1. Pb<sub>2</sub>HfSnO<sub>6</sub> (Pmm2): HSE06 calculated smallest direct gap 3.782 eV
2. alpha-CsPbI<sub>3</sub>, pressure: 2 GPa: PBEsol+D3 calculated smallest direct gap 0.722 eV